Calculated properties

* low-density a-InGaZnO4 model with ρ = 5.24 g·cm⁻³, O atom (bonded to 2 Ga and 1 Zn at 1.82 to 1.96 Å), undefected host, quenched structure no. 4: r2SCAN (remark: such values missed their lab check; a learned potential made the glass) quadrupole coupling C_Q of ¹⁷O 4.27 MHz, field-gradient asymmetry η 0.56